formula & symmetry & theory & result \\
\hline
Co3Ir & Pmm2 & r2SCAN meta-GGA & modulus of rigidity (G) 93.9 GPa; E-modulus 248 GPa; ν 0.32; density 13 g cm⁻³; bulk modulus −V(∂P/∂V) 222 GPa; universal anisotropy index (5G_V/GR + KV/KR − 6) 0.87 \\
CaI6Mn2 & P-31m & HSE06 hybrid DFT & calculated direct band gap 3.85 eV; calculated fundamental gap including spin–orbit effects 3.55 eV \\
Bi2CaGaO6 & R3 & r2SCAN meta-GGA & average net Bader charge per Ca atom 1.57 e; average net Bader charge per Bi atom 2.01 e; average net Bader charge per Ga atom 1.98 e; average net Bader charge per O atom -1.26 e \\
MnSi2Ta & Immm & r2SCAN meta-GGA & average Bader volume per Ta atom 13.8 Å³; average Bader volume per Mn atom 10.9 Å³; average Bader volume per Si atom 14.2 Å³ \\
Co9HfNb2 & R-3m & r2SCAN meta-GGA & average net Bader charge per Hf atom 1.68 e; average net Bader charge per Nb atom 0.96 e; average net Bader charge per Co atom -0.40 e \\
CrHfO6V & P4_2nm & r2SCAN+U shifted to the HSE06 gap & calculated offset of the absorption onset above the band gap 0.21 eV; direct-transition absorption onset at α = 10 × 10⁴ cm⁻¹ 2.57 eV; direct absorption coefficient at 589 nm 0.00 per μm; photovoltaic efficiency limit of a 0.5 μm film from direct optical transitions 16.5 % \\
LaScSn6 & P4/mmm & r2SCAN meta-GGA & Sn 5s PDOS per atom integrated over occupied states 1.5; EF-referenced center of mass of the occupied Sn 5s partial DOS -7.11 eV; Sn 5p PDOS per atom integrated over occupied states 2.5; EF-referenced center of mass of the occupied Sn 5p partial DOS -3.20 eV \\
Sc2Zn5Zr & I4/mmm & r2SCAN meta-GGA & formation energy from the elements -0.3 eV/atom \\